formula  space group  theory  remark  energy of mixing from PbRuO3 and PbTiO3 in the P21/m structure [meV/atom]
Pb$_2$TiRuO$_6$  Pm, monoclinic  r²SCAN  doubtful: it includes the strain energy of another functional's geometry  27.45